Computed values

We ran DFT-r2SCAN on orthorhombic La4O2NTe2F (C222, #21) and found that its formation energy per atom is -2.97 eV per atom.
When triclinic Cs8Hf5O2H2F30 (P-1, #2) is calculated with DFT-HSE06, the calculated energy gap is 6.89 eV.
We ran HSE06, of the electrons alone, at long wavelengths on rhombohedral Ba2MgB3C3O9N3 (R3, #146) and found that its optical birefringence is 0.206 and its real part of the refractive index is 1.719.
When the (010) surface of Rb2KAg9Au6 (Pnma) is calculated with DFT-r2SCAN, the work function Φ is 3.52 eV.
We ran Boltzmann equation in PET-MAD, on a structure that the potential relaxed and DFT didn't on In2GeS (Pna21) (temperature: 300) and found that its proportion of lattice thermal conductivity due to interband phonon tunnelling at room temperature (Boltzmann transport, machine-learned interatomic potential) is 2.57 %, its proportion of heat-carrying phonon scattering due to 4-phonon interactions at room temperature (Peierls-Boltzmann equation, machine-learning force field) is 24.1 %, its cutoff MFP giving half of the total lattice thermal conductivity at room temperature by the BTE with a machine-learned force field is 97.9 nm, its phonon thermal conductivity along a at room temperature from the BTE with MLIP force constants is 4.55 W m⁻¹ K⁻¹, its lattice thermal conductivity κb at room temperature from BTE calculations with an ML potential is 5.14 W m⁻¹ K⁻¹ and its κL along c at room temperature (MLIP-BTE) is 5.43 W m⁻¹ K⁻¹.
We ran Boltzmann equation in r²SCAN+U on orthorhombic RaCr2VO6 (Cmc21, #36) (temperature: 300) (remark: without scattering by spins) and found that its κl,avg (300 K, phonon BTE, r2SCAN+U) is 8.74 W m⁻¹ K⁻¹, its r2SCAN+U phonon thermal conductivity at room temperature in the direction of poorest heat conduction is 3.23 W m⁻¹ K⁻¹ and its ratio of the largest to the smallest principal lattice thermal conductivity at room temperature in r2SCAN with a Hubbard U correction is 3.7.
When monoclinic Al4Si3O12 (C2/m, #12) is calculated with DFT-r2SCAN, the total magnetic moment per atom is 0.00 Bohr magnetons per atom.
We ran r²SCAN+rVV10 with the gap of HSE06, with independent particles on monoclinic Ag3Ru4Te8SBr (P21, #4) and found that its extinction coefficient κ of the film at a wavelength of 365 nm is 2.33 and its index of refraction of the film at 365 nm is 3.84.